Simulation summary

- HfZrSe$_{4}$, two-dimensional structure: DFT-HSE06 ionisation energy 6.1 eV
- (11-20) trigonal Cd$_{4}$As$_{2}$S surface (P3m1), film thickness 11.1 Å: DFT-r2SCAN ionisation energy 5.1 eV
- Ga2AlNP2 (Imm2), (100) surface, 5.5 Å film: revPBE ionisation energy 4.9 eV
- (11-20) trigonal Mg$_{3}$P$_{2}$ surface (P-3m1), film thickness 8.3 Å: PBEsol+D3 ionisation energy 4.2 eV
- rhombohedral HfZr$_{2}$Se$_{6}$ (R-3), two-dimensional structure, 1-layer: DFT (LDA) ionisation energy 5.7 eV
- (11-20) rhombohedral Zn$_{3}$S$_{2}$Se surface (R3m), film thickness 3.9 Å: DFT (LDA) ionisation energy 6.2 eV
- (001) rocksalt PbTe surface, film thickness 9.6 Å: HSE06@PBE ionisation energy 4.6 eV [experiment: PbTe (Fm-3m): ionisation energy = 5 eV (sum of gap and electron affinity)]
- (11-20) wurtzite AlP surface, film thickness 17.4 Å: HSE06@PBE ionisation energy 6.1 eV
- (11-20) hexagonal-diamond Ge surface, 6.1 Å thick hydrogen-passivated film: DFT-HSE06 ionisation energy 5.4 eV
- trigonal WSSe (P-3m1), two-dimensional structure, 1-layer: HSE06@PBE (remark: doubtful) ionisation energy 5.9 eV
- (100) alpha-cristobalite SiO$_{2}$ surface (P4$_{1}$2$_{1}$2), film thickness 5.1 Å: DFT-PBE ionisation energy 8.5 eV [experiment: SiO2 (amorphous): ionisation energy = 9.4 eV]
- rhombohedral AsSbSTe$_{2}$ (R3m), two-dimensional structure, 3L: DFT (LDA) (remark: doubtful) ionisation energy 4.9 eV
- Si$_{3}$H, V$_{\mathrm{H}}^{×}$ center in a sheet, 32-atom simulation cell: vdW-DF2 (remark: doubtful) ionisation energy 5.1 eV
- CaMoO4, (001) film, about 8 Å thick, with S for the outermost O: HSE06@PBE ionisation energy 7.1 eV
- (11-20) rhombohedral Al$_{2}$CS surface (R3m), film thickness 6.9 Å: DFT-PBE ionisation energy 4.8 eV
- orthorhombic CrSBr (Pmmn), two-dimensional structure, 1-layer: HSE03 ionisation energy 6.9 eV
- (100) orthorhombic Ga$_{5}$P$_{2}$As$_{3}$ surface (Imm2), film thickness 5.9 Å: DFT-r2SCAN ionisation energy 5.4 eV
- (11-20) rhombohedral Zn$_{2}$SeTe surface (R3m), film thickness 8.3 Å: DFT-HSE06 ionisation energy 6.0 eV
- (11-20) rhombohedral InBP$_{2}$ surface (R3m), film thickness 3.7 Å: PW91 ionisation energy 5.4 eV
- (110) B1 MgO surface, film thickness 4.5 Å: PBE+D3(BJ) ionisation energy 4.5 eV [experiment: MgO (Fm-3m): ionisation energy = 9.1 eV (UPS)]
- (11-20) rhombohedral PbSnSTe surface (R3m), film thickness 8.6 Å: DFT (LDA) ionisation energy 4.8 eV
- MgHg2Zn3O6 (C2), (100) surface, 5.1 Å film: DFT-PBEsol ionisation energy 6.0 eV
- (001) cubic ZrOS surface, film thickness 11.4 Å: DFT-HSE06 ionisation energy 5.3 eV
- CdHgS2 (P3m1), (11-20) surface, 8.3 Å film: HSE06@PBE ionisation energy 6.5 eV
- (110) orthorhombic HfPtS$_{2}$Se$_{2}$ surface (Imm2), film thickness 10.6 Å: RPBE ionisation energy 5.6 eV
- ZnAl$_{2}$P$_{2}$I$_{2}$, two-dimensional structure: PBE+D3(BJ) (remark: doubtful) ionisation energy 5.1 eV
- BN, sheet: PBE+D4 ionisation energy 5.9 eV
- (11-20) trigonal CaZn$_{2}$AsSb surface (P3m1), film thickness 6.4 Å: DFT-PBEsol ionisation energy 4.1 eV
- Rb2S (Pnma), (010) surface, 5.0 Å film: DFT-PBEsol ionisation energy 2.2 eV
- (10-10) 2H-AlN surface, film thickness 8.1 Å: TPSS ionisation energy 5.6 eV [experiment: AlN (P63mc): ionisation energy = 9.5 eV (air-exposed epitaxial film, unchanged after sputter and anneal, synchrotron ARUPS)]
- (11-20) rhombohedral BiP surface (R3m), film thickness 12.2 Å: DFT-PBEsol ionisation energy 4.5 eV
- Cd3Hg2S3Se2 (R3m), (11-20) surface, 6.4 Å film: PBE+D3(BJ) ionisation energy 5.5 eV